Calculated properties

1. amorphous indium gallium oxide with an atomic In:Ga ratio of 1:2, In atom (neighbours O at 2.09, 2.10, 2.14, 2.26 and 2.35 Å; nearest metal Ga at 3.08 Å; 2.47 Å from the defect) at an O vacancy holding one H (charge 0; as H on metal; the missing O was bonded to 1 In and 2 Ga; nearest metals Ga at 1.8 Å, Ga at 1.9 Å, In at 2.5 Å, In at 3.3 Å and Ga at 3.4 Å): HSE06 on r²SCAN geometries (remark: not checked against measurements; a learned potential made the glass; this method's Ga and In couplings were 30 to 70% too small in two measured radicals; the isotropic part lacks core polarization; this form is never the stable one in HSE06) ¹¹⁵In Fermi contact hyperfine coupling 679 MHz, smallest-magnitude eigenvalue of the In-115 hyperfine matrix 639 MHz, intermediate-magnitude principal value of the ¹¹⁵In hyperfine tensor 641 MHz, principal value of A(¹¹⁵In) with the largest magnitude 758 MHz
2. amorphous In-Ga-Zn-O (In:Ga:Zn = 1:4:1), In atom (neighbours O at 2.09, 2.11, 2.15, 2.23 and 2.25 Å; nearest metal Zn at 3.19 Å; 4.91 Å from the defect) at an O vacancy holding one H (charge 0; as H on metal; the missing O was bonded to 1 In and 2 Ga; nearest metals Ga at 1.7 Å, Ga at 1.9 Å, In at 2.4 Å, Ga at 3.4 Å and Zn at 3.5 Å): r²SCAN (remark: not checked against measurements; a learned potential made the glass; it may ionize in a larger cell; this method's Ga and In couplings were 30 to 70% too small in two measured radicals; the isotropic part lacks core polarization; this form is never the stable one in HSE06) ¹¹⁵In Fermi contact hyperfine coupling 253 MHz, smallest-magnitude eigenvalue of the In-115 hyperfine matrix 250 MHz, intermediate-magnitude principal value of the ¹¹⁵In hyperfine tensor 251 MHz, principal value of A(¹¹⁵In) with the largest magnitude 258 MHz
3. amorphous In-Ga-Zn-O (In:Ga:Zn = 5:1:6), In atom (neighbours O at 2.04, 2.11 and 2.11 Å; nearest metal Zn at 2.97 Å; 1.75 Å from the defect) with the most spin in its sphere at an O vacancy holding one H (charge 0; as H on metal; the missing O was bonded to 2 In and 2 Zn; nearest metals In at 1.7 Å, In at 2.1 Å, Zn at 2.5 Å, Zn at 2.7 Å and Zn at 2.9 Å): r²SCAN (remark: not checked against measurements; a learned potential made the glass; it may ionize in a larger cell; this method's Ga and In couplings were 30 to 70% too small in two measured radicals; the isotropic part lacks core polarization; this form is never the stable one in HSE06) ¹¹⁵In Fermi contact hyperfine coupling 4309 MHz, smallest-magnitude eigenvalue of the In-115 hyperfine matrix 4213 MHz, intermediate-magnitude principal value of the ¹¹⁵In hyperfine tensor 4214 MHz, principal value of A(¹¹⁵In) with the largest magnitude 4499 MHz
4. amorphous In-Ga-Zn-O (In:Ga:Zn = 4:1:1), In atom (neighbours O at 2.07, 2.08, 2.15 and 2.18 Å; nearest metal In at 3.16 Å; 1.89 Å from the defect) with the most spin in its sphere at an O vacancy with one H 4.0 Å away (charge 0; as H on metal; the missing O was bonded to 3 In and 1 Ga; the metals nearest to the vacant site are In at 1.8 Å, In at 1.9 Å, In at 2.5 Å, In at 3.3 Å and In at 3.4 Å): LAK on r²SCAN geometries (remark: not checked against measurements; a learned potential made the glass; it may ionize in a larger cell; the isotropic part lacks core polarization; this form is never the stable one in HSE06) ¹¹⁵In Fermi contact hyperfine coupling 1760 MHz, smallest-magnitude eigenvalue of the In-115 hyperfine matrix 1697 MHz, intermediate-magnitude principal value of the ¹¹⁵In hyperfine tensor 1702 MHz, principal value of A(¹¹⁵In) with the largest magnitude 1881 MHz